Calculated properties

1. KZnP (11$\bar{2}$0) surface (P$\bar{6}$m2, No. 187), 8.1 Å thick film: r²SCAN ionization energy 3.62 eV
2. AuAsTe (Cm), (010) surface, 6.0 Å film: HSE06 ionization energy 5.11 eV
3. MoSTe (Pmmn), sheet, 1 layer: rVV10 ionization energy 5.27 eV
4. Y$_{2}$OBr$_{2}$ (C2/m, No. 12), 2D slab, thickness 1 layer: LDA ionization energy 4.46 eV